| crystal | system | functional | remark | Cu 2p3/2 binding energy (referenced to the Fermi level, calibrated to one measured line) [eV] | copper 2p3/2 core-electron binding energy shift (ΔCEBE) from the same level in the substrate [eV] | Cu 2p3/2 CLS in the initial-state approximation, relative to the substrate peak [eV] | ΔBE_final(Cu 2p3/2) vs. substrate peak [eV] |
|---|---|---|---|---|---|---|---|
| pristine copper (111) substrate | surface Cu atom (bonded to 9 Cu, and to In of the adsorbate; 0.1 Å below the adsorbate-free surface's top heavy atom; one of 3 alike) beside intact adsorbed InCl3, adsorbed at an areal density of 1.14/nm² | r2SCAN ΔSCF on r2SCAN+rVV10 geometries | its lab check passed, but had no case like this; at best metastable, as a reacted form is lower | 932.84 | 0.04 | -0.06 | 0.10 |